DFT results

* C₂₈H₁₆S₂ (No. 14), external pressure of 6 GPa: HSE06+D3(BJ) (remark: doubtful: the cell isn't fully relaxed) lowest optical-branch frequency at the BZ center (negative for an imaginary mode) 37.46 1/cm
* ZnMgSe₂ (No. 187): PET-MAD-S 1.6+D3(BJ) (machine-learned potential) lowest optical-branch frequency at the BZ center (negative for an imaginary mode) -96.92 1/cm
* ZnHgCdTe₃ (No. 156): r2SCAN lowest optical-branch frequency at the BZ center (negative for an imaginary mode) 22.10 1/cm
* SnZnCl₆ (No. 149): r2SCAN lowest optical-branch frequency at the BZ center (negative for an imaginary mode) 56.01 1/cm
* PtPdV₆ (No. 200): MACE-MPA-0 (machine-learned potential) lowest optical-branch frequency at the BZ center (negative for an imaginary mode) 84.41 1/cm
* Zn₂NaCsP₂ (No. 99): PBEsol lowest optical-branch frequency at the BZ center (negative for an imaginary mode) 64.25 1/cm
* V₂Ti₅ (No. 139): PET-OMat-S (machine-learned potential) lowest optical-branch frequency at the BZ center (negative for an imaginary mode) 58.19 1/cm
* RhPbBaGe₂ (No. 107): HSE06 lowest optical-branch frequency at the BZ center (negative for an imaginary mode) 66.96 1/cm
* PtNp (No. 63): PET-OMat-S (machine-learned potential) lowest optical-branch frequency at the BZ center (negative for an imaginary mode) 51.12 1/cm
* C₁₂H₂₄MnN₆O₂S₄ (No. 14), external pressure of 2 GPa: rVV10 lowest optical-branch frequency at the BZ center (negative for an imaginary mode) 42.69 1/cm
* SiHBr3 (P63): HSE06+D3 lowest optical-branch frequency at the BZ center (negative for an imaginary mode) 21.71 1/cm
* MoSiC2 (P-4m2), at 2.5 GPa: LDA lowest optical-branch frequency at the BZ center (negative for an imaginary mode) 200.7 1/cm
* PtTa₂ (No. 139): PBEsol lowest optical-branch frequency at the BZ center (negative for an imaginary mode) 101.3 1/cm
* Zn₂Cu₂Sr₃As₄ (No. 164): SevenNet-l3i5 (machine-learned potential) lowest optical-branch frequency at the BZ center (negative for an imaginary mode) 37.93 1/cm
* Sc₂SbSe (No. 166): PBEsol lowest optical-branch frequency at the BZ center (negative for an imaginary mode) 143.4 1/cm
* Pb₃GeTeSSe₂ (No. 12): MACE-MPA-0 (machine-learned potential) lowest optical-branch frequency at the BZ center (negative for an imaginary mode) -115.2 1/cm